1. SnSi3 (010) [Fmm2, no. 42], H-passivated thin film, t = 19.3 Å: optB88-vdW surface energy referenced to the bulk and molecular H2 0.314 J m-2
2. MgZn2O3 [R3], Cu substituting for Zn (site 2 of 2), 1 in 8: PBE (remark: doubtful: it includes the strain energy of another functional's geometry) substitution energy 2.8 eV
3. WMo2 (110) [I4/mmm, no. 139], 4.4-Å-thick slab: EAM (force field) surface formation energy 2.3 J m-2
4. cubic perovskite KNiF3: r²SCAN maximum atom-resolved spin moment 1.702 μB [measured: ordered moment 2.2 μB (perovskite, for Ni)]
5. Sc3Y2N5 [I4/mmm], (110) surface, 4.7 Å film: r²SCAN+D3(BJ)-ATM (remark: doubtful: it includes the strain energy of another functional's geometry) surface formation energy 1.3 J m-2
6. Sn2S3Se [P3m1, no. 156], neutral sulfur-site vacancy (V_S) (site 1 of 3), 24-atom supercell, referenced to the pure elements: LDA (remark: doubtful: it includes the strain energy of another functional's geometry) energy of formation 1.8 eV
7. Si2SnGe (110) [P4/mmm, no. 123], 5.4-Å-thick slab: PBEsol (remark: doubtful) density of states within about 0.2 eV of the Fermi energy 0.377 states/eV per atom
8. Al2CoCu [P4/mmm, no. 123]: BLYP density of states within about 0.4 eV of the Fermi energy 0.467 states/eV per atom